Simulation summary

At the DFT-r2SCAN level, Ba4Ru4AsP3F4 [I4mm] shows an energy of mixing from BaRuPF and BaRuAsF in the P4/nmm structure of -0.431 meV/atom.

At the DFT-r2SCAN level, Ru4Ba4As3PF4 [I4mm] shows an energy of mixing from BaRuPF and BaRuAsF in the P4/nmm structure of -1.816 meV/atom.